{"compound": "HfTi12Ge11O48", "space_group": "Cmmm, #65", "method": "r²SCAN", "formation energy [eV per atom]": -2.60}
{"compound": "K2CuSiO4", "space_group": "Pca21, #29", "method": "r²SCAN", "remark": "the magnetic order is undecided", "magnetic moment [μB per atom]": 0.12}
{"compound": "Rb4NaSnWO3F9", "space_group": "R3m, #160", "method": "HSE", "theoretical direct band gap [eV]": 5.07, "theoretical band gap in the presence of spin-orbit coupling [eV]": 5.07}
{"compound": "CuScTi2S6", "space_group": "P1, #1", "method": "r²SCAN", "formation energy [eV per atom]": -1.49}